Calculated properties

Formula; Theory; Remark; Δ_rS(298 K, 1 bar) [J/(mol K)]; Zero-point energy difference (products minus reactants) [kJ/mol]
the gas-phase protolysis Rh(CH3O)F5 + CH3OH → Rh(CH3O)2F4 + HF; ωB97X-D3(BJ); "spin-contaminated; a ground state's spin is unsure"; -29.7; -9.7